Simulation summary

## B3N2As in P3m1
r²SCAN+SOC results
electronic density of states near the Fermi level (within about 0.4 eV): 0.075 states/eV per atom

## Ti₂HfO, (100)-oriented film, about 9 Å thick (on the ordered crystal's own axes), with Ge for the outermost Ti
PBEsol+DMFT results
largest persistent d-electron local moment in the paramagnet: 0.141 μB
largest instantaneous d-shell magnetic moment: 1.586 μB
quasiparticle mass enhancement: 1.090

## ZrMgNa₂Se₄ in P2/m, monoclinic
r²SCAN results
cell length a: 6.815 Å
unit cell dimension b: 3.931 Å
length of lattice vector c: 7.220 Å

## ordered Hf₀.₇₅Zr₀.₂₅S₂ in R3̄m, rhombohedral
rev-vdW-DF2 results
mean atomic volume: 22.7 A^3/atom

## Hf3Cu2Al7 in R-3m
MACE-MPA-0 (machine-learned potential) results
lowest zone-centre optic mode frequency (negative when imaginary): 71.07 cm-1

## PbO in P63mc
rVV10 results
ΔH_f: -1.18 eV/atom
experiment: PbO (P4/nmm): formation enthalpy = -219.2 kJ/mol (red form)

## ordered BaS₀.₂Se₀.₈ in Immm, orthorhombic, point defect P(Se) (site 2 of 2), 1 in 20
r²SCAN results
cell length a: 4.667 Å
unit cell dimension b: 6.599 Å
length of lattice vector c: 23.37 Å
average bond length at the dopant site (6 nearest neighbors): 3.319 Å
change in cell volume per atom: -0.009 %

## Zr3SiS8 in P-3m1
HSE06+D3(BJ) results
remark: doubtful: it includes the strain energy of another functional's geometry
ΔH_f: -1.47 eV/atom